The (010) surface of CoCu3 (C2/m) (3.7 Å film) was studied in PBEsol, where its total magnetic moment per atom equals 0.42 μB/atom.

MgMoF6 (C2/m) was studied in vdW-DF-C09, where its total magnetic moment per atom equals 0.25 μB/atom.

A (100) slab of tetragonal LaCoGeN (#129) (5.7 Å thick) was studied in HISS, where its total magnetic moment per atom equals 0.38 μB/atom.

A (100) slab of tetragonal NpFe2Ge2 (#139) (4.0 Å thick) was studied in r2SCAN+SOC (remark: doubtful), where its total magnetic moment per atom equals 0.09 μB/atom.

A (110) slab of tetragonal TiPd2Zn3 (#99) (6.7 Å thick) was studied in r²SCAN, where its total magnetic moment per atom equals 0.14 μB/atom.

A (101) slab of tetragonal Fe2AgAl3 (#123) (10.9 Å thick) was studied in PBEsol, where its total magnetic moment per atom equals 0.25 μB/atom.

Within r²SCAN, the (010) surface of BaMo2F8 (Immm) (12.5 Å film) (remark: not the ground state) is found to have a total magnetic moment per atom of 0.55 μB/atom.

Within r²SCAN, orthorhombic V2MoFe (#51) (remark: doubtful) is found to have a total magnetic moment per atom of 0.16 μB/atom.